[PBEsol on HSE06 geometries] (001) silicon with ZrO2 over an interlayer of SiO2, mean line of the regular Si atoms inside the Si in a stack (remark: one small model of the interface; the frozen core made Si's shifts 12% too large in test molecules): standard deviation of the initial-state Si 2p core-level shift across atoms = 0.07 eV